Calculated properties

Ni (Fm-3m), solute Cd on the (111) surface, unreconstructed, with the B step (close-packed, with a triangular microfacet), on the vicinal (332) surface with terraces 11.3 Å wide, one Cd per 7.3 Å of step, with Cd in place of a top-layer Ni atom in the terrace's middle by RPBE on rescaled PBEsol geometries -> local magnetic moment on Cd 0.0 μB
reactant adduct of the vapor-phase abstraction step Al(C₂H₅)₃ + OH → Al(CH₃CH)(C₂H₅)₂ + H₂O, doublet by PW6B95-D3(BJ)//ωB97X-D3(BJ) (remark: not checked against measurements) -> relative enthalpy ΔH at 298 K (isolated reactants taken as zero) -264.4 kJ mol⁻¹
bare amorphous InGaZnO4, C atom (bonded to 2 C and N) of intact adsorbed aniline, coverage 0.86 per nm² by PBEsol ΔSCF on r2SCAN+rVV10 geometries (remark: its lab check passed, but had no case like this; one small patch, and a learned potential made the glass) -> C 1s BE (vs. E_vac of the adsorbate-free surface, one-point calibration to experiment) 292.04 eV
NaCl (100) surface (Fm3̄m, No. 225), 16.8 Å slab, relaxed in the 1×1 cell, cut between atomic planes 2.80 Å apart, with Na and Cl outermost on both sides by DFT-r2SCAN (remark: on a k-mesh that may miss the band edges) -> calculated slab bandgap with surface states 5.92 eV
Al₃Sc (Pm3̄m, No. 221), freestanding 0.61 nm thick membrane with (100) surface orientation, made, 3 atomic layers, both faces Al-terminated, with 6 Cl atoms/nm² adsorbed in an ordered layer on the top face by PBEsol on rescaled r2SCAN geometries -> DOS at EF per conductor atom 0.442 states/(eV atom)
diamond-cubic Ge, Znᵢ by DFT-r2SCAN -> Q_Bader(Zn), q = +2 0.56 e, Q_Bader(Zn), q = +1 0.38 e, Q_Bader(Zn), q = 0 0.16 e
pair of bare Ru(0001) and, as its reference, amorphous HfO₂ with 6.7 OH/nm², initial uptake of MoO2Cl2 after the inhibitor 3-hexyne (100 Pa; a layer with a one-molecule gap in each cell wherever it stays), precursor at 10 Pa by transition-state theory on r2SCAN+rVV10 (no better than guessing on published processes) (remark: this method missed its lab check on sticking probabilities; first steps on ideal surfaces, not a film's selectivity; one patch of a glass that a learned potential made; this approach missed its lab check on selectivity; uptake on Ru(0001) is rough) -> lg of the substrate-to-substrate uptake rate ratio, Ru(0001) divided by HfO₂, T = 250 °C -0.1, lg of the substrate-to-substrate uptake rate ratio, Ru(0001) divided by HfO₂, T = 400 °C -0.4
bare Ru(0001), C atom (bonded to 3 H and C) of intact adsorbed BuOH, coverage 0.99 per nm² by r2SCAN ΔSCF on r2SCAN+rVV10 geometries (remark: its lab check passed, but had no case like this) -> C 1s binding energy (referenced to the Fermi level, calibrated to one measured line) 284.44 eV
clean (110) surface of molybdenum, butanethiol adsorbed, 1.12 nm² cell, gas at 10 Pa by transition-state theory on rev-vdW-DF2//r2SCAN+rVV10 (remark: this method missed its lab check on desorption) -> log10(θ) at adsorption-desorption equilibrium for the intact molecule, 250 °C, reactions ignored 0.0
the gas-phase reaction [Al(SH)3]2 → 2 Al(SH)3 by r2SCAN-D4//PBE0-D3(BJ) (remark: not checked against measurements) -> 298 K dissociation enthalpy 140.6 kJ mol⁻¹
vacancy-compensated N-doped tetragonal ZrO₂ (P42/nmc), with N on 3.12% of anion sites and vacancies on 1.56% of O sites, clamped to the polar phase's (111) plane at +2% biaxial strain, in its own lowest orientation, Zr32O61N2 cell by r2SCAN+rVV10 (remark: the tetragonal cell is distorted, and is tetragonal only on average) -> effective coordination number around Zr 6.4, average bond length lav of Zr 2.150 Å, effective coordination number around O 3.3, average bond length lav of O 2.151 Å, effective coordination number around N 3.9, average bond length lav of N 2.184 Å
gas-phase reaction Ru(Me-amd)2 + H2O → Ru(OH)(Me-amd) + HMe-amd, Me-amd: N,N'-dimethylacetamidinato by transition-state theory on r2SCAN-D4//PBE0-D3(BJ) (remark: not checked against measurements; the saddle lies below the separated products; the barrier from the reactants' complex may be much higher) -> log10(k′/s⁻¹), with k′ the pseudo-first-order rate constant at 100 Pa co-reactant and 200 °C -3.8, log10(k′/s⁻¹), with k′ the pseudo-first-order rate constant at 100 Pa co-reactant and 300 °C -1.5, log10(k′/s⁻¹), with k′ the pseudo-first-order rate constant at 100 Pa co-reactant and 400 °C 0.1
Cu (Fm-3m), In-Rh pair (In on Cu's site and Rh on Cu's site), 108-site supercell, 4.42 Å apart, on lattice sites 4.37 Å apart, sharing 2 host neighbours by DFT-r2SCAN (remark: this method missed its lab check on indium's pairs in Cu and Ag) -> binding energy (positive for attraction) 0.032 eV
a-InZnO (In:Zn = 1:1), In atom (bonded to 6 O; to 5 O without the defect; 3.35 Å from the defect) at an O vacancy (charge +2; the missing O was bonded to 4 In; nearest metals In at 2.3 Å, In at 2.3 Å, In at 2.3 Å, In at 2.5 Å and In at 3.3 Å) by DFT-r2SCAN (remark: such values missed their lab check, which had only other elements; a learned potential made the glass; the structure isn't a minimum in HSE06; includes a lasting rearrangement of the glass) -> quadrupole coupling constant C_Q of ¹¹⁵In 235 MHz, asymmetry ηQ of the quadrupole coupling tensor 0.36
an isolated pair of neutral Mn and I atoms, lowest electronic state found, positive if the I end is positive by scalar-relativistic r2SCAN -> μ at 1.3 Å separation -0.47 D, μ at 1.4 Å separation -1.47 D, μ at 1.5 Å separation -1.83 D, μ at 1.6 Å separation -2.05 D, μ at 1.8 Å separation -2.33 D, μ at 2 Å separation -2.39 D
gaseous LaCl3(NCMe)⁺, doublet, cation of: (acetonitrile)trichlorolanthanum by ωB97X-D3(BJ) -> stockholder (Hirshfeld) charge on La 1.02 e, algebraically smallest Hirshfeld charge of an individual chlorine atom -0.25 e, most positive Cl net atomic charge by Hirshfeld partitioning -0.04 e, Hirshfeld charge on the acetonitrile ligand 0.31 e, La Hirshfeld spin population 0.01, lowest Hirshfeld spin population among the chlorine atoms 0.00
subsurface interstitial H under the Al-terminated γ-TiAl(110) surface, indices of the four-atom cell, 1.5 H atoms/nm², most stable site 2.15 to 4.3 Å deep by r2SCAN+rVV10 on rescaled rev-vdW-DF2 geometries (remark: the same calculation in rev-vdW-DF2 missed its lab check on pure metals; the slab may have a lower magnetic state) -> hydrogen absorption energy E_abs referenced to gas-phase 1/2 H₂ (negative values are exothermic) 0.22 eV, E_rel with respect to H_ads 0.81 eV
α-cristobalite SiO₂(101) surface with a single-silanol density of 4.9 nm⁻², reaction O-InMe2* + NH3 → O-InMe(NH2)* + CH4 (co-reactant's ligand exchange; following O-H* + InMe3 → O-InMe2* + CH4; the grafted In is bonded to one O and one OH of the surface), 1.63 nm² cell by transition-state theory on ωB97M-V//r2SCAN+rVV10 (remark: r2SCAN+rVV10 missed its lab check on barriers) -> common logarithm of the barrier-crossing frequency per free site, in s⁻¹, from the gas at 1 Torr and 200 °C -2.2, common logarithm of the barrier-crossing frequency per free site, in s⁻¹, from the gas at 1 Torr and 300 °C -1.4, common logarithm of the barrier-crossing frequency per free site, in s⁻¹, from the gas at 1 Torr and 400 °C -0.8, log10(k/s⁻¹) from the adsorbed state at 100 °C -3.7, log10(k/s⁻¹) from the adsorbed state at 200 °C -0.4, log10(k/s⁻¹) from the adsorbed state at 300 °C 1.7
reaction cyclo[CH(Si)CHCHCHCH]* → (Cp)* + Si* on Si-terminated TaSi2(10-12) by harmonic transition-state theory on RPBE//rev-vdW-DF2 -> log10 k_fwd (s⁻¹) at 200 °C 4.6, log10 k_fwd (s⁻¹) at 300 °C 6.3, log10 k_fwd (s⁻¹) at 400 °C 7.5, log10 of the reverse rate constant in s⁻¹ at 300 °C, per site at unit coverages 7.1
Σ9 (111)/(-1-15)[1-10] asymmetric tilt grain boundary in diamond-cubic Si by DFT-r2SCAN (remark: not checked against measurements) -> interfacial energy of the grain boundary 0.729 J/m², excess volume normalized by grain boundary area 0.13 Å
amorphous In-Ga-Zn-O (In:Ga:Zn = 2:3:1), O atom (neighbours Ga at 2.05 Å (which has 5 O), In at 2.14 Å (5 O), In at 2.16 Å (6 O), In at 2.25 Å (4 O); 5.12 Å from the defect) at an O vacancy holding one H (charge 0; as H on metal; the missing O was bonded to 1 In and 2 Ga; nearest metals In at 2.0 Å, Zn at 2.2 Å, In at 3.1 Å, Ga at 3.2 Å and Ga at 3.2 Å) by HSE06 on r2SCAN geometries (remark: not checked against measurements; a learned potential made the glass; this form is never the stable one in HSE06) -> Fermi contact coupling A_iso of ¹⁷O -70.2 MHz, smallest-magnitude principal value of the ¹⁷O hyperfine tensor -57.6 MHz, ¹⁷O HFC tensor principal value of intermediate magnitude -57.7 MHz, ¹⁷O hyperfine coupling Azz (largest-magnitude principal value) -95.2 MHz
the reaction MoO(NH)* → Mo(NH)* + O* on Mo/N-terminated β-Mo2N(001) by harmonic transition-state theory on optB88-vdW//rev-vdW-DF2 (remark: the same calculation in rev-vdW-DF2 missed its lab check on barriers; the saddle has no imaginary mode on a rigid slab) -> log10 k_fwd (s⁻¹) at 200 °C -8.6, log10 k_fwd (s⁻¹) at 300 °C -4.8, log10 k_fwd (s⁻¹) at 400 °C -2.1
polar orthorhombic Hf₀.₅Zr₀.₅O₂ whose cation sites are 6.25% Al and 3.12% Ge, with 1.56% of the O sites vacant to compensate, stress-free, one quasi-random Zr15Hf14Al2GeO63 cell by DFT-PBEsol -> εr^S (static, mean) 28.2, κ along the long axis a (static, fixed strain) 21.0, ε22^S (static) 28.2, ε33^S (static, polar axis c) 35.4
w-CoO(0001) with a bridging OH density of 5.7 × 10¹⁴ cm⁻² (Co native oxide model), reaction [C5H7O2]* + Ru(tmm)(CO)3 → [C5H7O2]Ru(tmm)(CO)2* + CO (Ru(tmm)(CO)3 = tricarbonyl(trimethylenemethane)ruthenium) at a full inhibitor layer of acetylacetone (enol) (bound by Hacac + OH* → C5H7O2* + H2O; 2.8 per nm²), less one molecule per cell,, 1.40 nm² cell by rev-vdW-DF2//r2SCAN+rVV10 (remark: not checked against measurements; a higher saddle may lie on the way; this method nearly closes the oxide's gap) -> TS energy relative to separated reactants 2.15 eV, barrier height measured from the adsorbed state 2.63 eV
adlayer of atomic Si on Si-terminated HfSi(210) (axes b < c < a), 1.07 nm² cell by rev-vdW-DF2 (remark: not checked against measurements) -> mean reaction energy per adsorbate for forming the adlayer from SiH₄(g) and H₂(g), at 0.9 nm⁻² -0.09 eV, mean reaction energy per adsorbate for forming the adlayer from SiH₄(g) and H₂(g), at 15.0 nm⁻² -0.31 eV, mean reaction energy per adsorbate for forming the adlayer from SiH₄(g) and H₂(g), at 16.8 nm⁻² -0.18 eV, mean reaction energy per adsorbate for forming the adlayer from SiH₄(g) and H₂(g), at 18.7 nm⁻² -0.06 eV
clean (110) surface of tungsten, reaction SiMe2(nBu)(NMe2) → C8H20NSi* + H* (by C-H scission; SiMe2(nBu)(NMe2) = butyl(dimethylamino)dimethylsilane), 1.13 nm² cell by r2SCAN+rVV10 (remark: crowded by its periodic images) -> dTS(C–H) of the bond cleaved in the reaction 1.39 Å, TS imaginary frequency (lower bound) 951 cm^-1, ΔZPE‡ relative to the separated reactants -0.16 eV
amorphous In-Ga-Zn-O (In:Ga:Zn = 1:1:4), O atom (bonded to 1 Ga and 3 Zn; 2.63 Å from the defect) at an O vacancy holding one H (charge -1; as H on metal; the missing O was bonded to 1 Ga and 3 Zn; nearest metals Ga at 1.7 Å, Zn at 2.0 Å, Zn at 2.5 Å, Zn at 2.6 Å and Zn at 3.3 Å) by LAK on r2SCAN geometries (remark: such values missed their lab check; a learned potential made the glass; it may ionize in a larger cell; metals trap two of the electrons, and in HSE06 such forms are almost never as stable as charge +1; includes a lasting rearrangement of the glass) -> ¹⁷O QCC (C_Q) -2.81 MHz
gas-phase reaction SiCl3(CH2CH2CH3) + Si(NH2)4 → SiCl2(NH2)(CH2CH2CH3) + SiCl(NH2)3, second reactant: a molecular model of an amino group; surface modeled: silicon nitride by transition-state theory with Eckart tunneling on PW6B95-D3(BJ)//ωB97X-D3(BJ) (remark: not checked against measurements; part of the path wasn't followed, so the barrier may be higher; another path may be far faster) -> log10(k∞/cm³ molecule⁻¹ s⁻¹) at 100 °C -24.8, log10(k∞/cm³ molecule⁻¹ s⁻¹) at 200 °C -23.0, log10(k∞/cm³ molecule⁻¹ s⁻¹) at 300 °C -21.7, log10(k∞/cm³ molecule⁻¹ s⁻¹) at 400 °C -20.8
clean α-Al₂O₃(0001) surface, ordered monolayer of the phosphonic acid C10H6F17O3P (R-PO(OH)2 → RPO3H* + H*, R = 1H,1H,2H,2H-perfluorodecyl, H* on a surface anion) by optB88-vdW on rev-vdW-DF2 geometries (remark: this kind of calculation missed its lab check; at one density or more, protons moved, so the layer isn't quite the equation's product; at one density or more, includes a rearrangement of the surface) -> surface coverage that minimizes the energy per molecule (out of 2.04, 2.56 and 3.41) 2.56 molecules/nm²
the gas-phase dissociative ionization e⁻ + furan → C4H3O⁺ (SMILES [c]1ccoc1) + H + 2 e⁻ by ωB97M-V//ωB97X-D3(BJ) -> thermochemical threshold at 0 K 14.03 eV
β-Si3N4(0001) with 6.0 NH2 and 6.0 NH per nm², etch step (*N)2(*NH)Si(NH2) + H2O(g) → (*N)(*NH)Si(NH2)(OH) + *NH (H2O breaking the Si-N back bond (to *N)), 1.50 nm² cell by ωB97M-V//r2SCAN+rVV10 (remark: r2SCAN+rVV10 missed its lab check on barriers; the saddle may be that of another motion) -> barrier height measured from the adsorbed state 2.35 eV, TS energy relative to separated reactants 1.91 eV, backward reaction barrier 0.94 eV
Cu vacancy on Al-terminated D513 Cu2Al3(0001), top atoms shifted to the lowest form found in the cut's own cell by RPBE + transition-state theory with r2SCAN vibrations (remark: the same calculation in r2SCAN missed its lab check on pure metals' adatoms; its lowest form is Al vacancy plus Al on Cu's site; a lower path may exist; this form of the face wouldn't be stable in equilibrium; an unusually large prefactor, for which the harmonic approximation is untested) -> log10 of the defect diffusion coefficient in cm²/s at 300 °C -11.8, log10 of the surface mass-transport diffusivity δD (cm³/s) at 100 °C, stoichiometric crystal -32.7, log10 of the surface mass-transport diffusivity δD (cm³/s) at 300 °C, stoichiometric crystal -23.8, log10 of the surface mass-transport diffusivity δD (cm³/s) at 400 °C, stoichiometric crystal -21.4